| Compound | Space group | Method | Result |
|---|---|---|---|
| ZrMo2O5 | P-1, #2 | r²SCAN | site magnetic moment (max.) 0.31 μB; μ0M 0.00 T; magnitude of the spin polarisation of the Fermi-level density of states 3 % |
| RbLiGa2Te4 | P31 | HSE06 | average volume per atom 33.8 A^3/atom |
| Fe2Ru3RhSn2 | P-4m2 | r²SCAN | formation energy per atom -0.20 eV/atom |
| CoRu3 | P6_3/mmc, #194 | r²SCAN | density 11.77 g/cm3; formation energy with respect to competing phases 128 meV per atom; energy of cohesion 5.78 eV/atom; electronic DOS g(EF) 0.99 per eV per atom |
| Pd2SnS12 | P-1 | r2SCAN+rVV10 | formation energy per atom -0.18 eV/atom |
| Al3BO6 | P-1 | HSE06 | calculated electronic band gap 7.59 eV |
| Li6Nb4Mn5H30 | I4, #79 | r²SCAN | density 3.93 g/cm3; formation energy with respect to competing phases 18 meV per atom; energy of cohesion 2.91 eV/atom |
| Na5ScHf2S8 | C2/m | HSE06 | net magnetic moment μ 0.00 μB/atom |
| Ti3NbFe8Sn4 | Pm-3m | r²SCAN | net magnetic moment μ 0.00 μB/atom |
| Li2VMo3N6 | P6_322, #182 | r²SCAN | modulus of rigidity 176 GPa; elastic modulus 430 GPa |
| Zn3NiS5 | P2_1, #4 | r2SCAN+rVV10 | average volume per atom 18.0 A^3/atom |
| Mg4HfN4 | P-1, #2 | r²SCAN | calculated electronic band gap 1.00 eV |